crystal & system & theory & remark & result \\
\hline
adsorbate-free Co(0001) & P atom (bonded to 3 H, and to 2 Co of the surface) of intact adsorbed PH3, coverage 1.19 per nm² & PBEsol ΔSCF on r²SCAN+rVV10 geometries & not checked against measurements; at best metastable, as a reacted form is lower & XPS chemical shift of P 2p3/2 vs. P bonded to 3 H in PH$_{3}$(g) (adsorbate-free surface work function added) -1.66 eV \\
O(2×2)/Ru(0001) surface with hcp-site O at 1/4 ML coverage & P atom (bonded to 3 Cl, and to Ru of the surface) of intact adsorbed PCl3, coverage 0.99 per nm² & PBEsol ΔSCF on r²SCAN+rVV10 geometries & not checked against measurements; at best metastable, as a reacted form is lower & XPS chemical shift of P 2p3/2 vs. P bonded to 3 Cl in PCl$_{3}$(g) (adsorbate-free surface work function added) -2.42 eV \\
bare β-Si3N4(10-10) & P atom (bonded to 3 H, and to Si of the surface) of intact adsorbed PH3, coverage 0.76 per nm² & r²SCAN ΔSCF on r²SCAN+rVV10 geometries & not checked against measurements & P 2p3/2 CLS relative to P coordinated to 3 H in an isolated PH$_{3}$ molecule 1.93 eV; P 2p3/2 initial-state shift vs. P bound to 3 H in PH$_{3}$(g) 3.62 eV; final-state relaxation contribution to the P 2p3/2 chemical shift from phosphorus bonded to 3 hydrogen atoms in the free PH$_{3}$ molecule -1.69 eV \\
0.25 ML O(fcc)/Ir(111)-(2×2) & P atom (bonded to 3 Cl, and to Ir of the surface) of intact adsorbed PCl3, coverage 0.98 per nm² & RPBE ΔSCF on r²SCAN+rVV10 geometries & not checked against measurements; at best metastable, as a reacted form is lower & XPS chemical shift of P 2p3/2 vs. P bonded to 3 Cl in PCl$_{3}$(g) (adsorbate-free surface work function added) -1.94 eV \\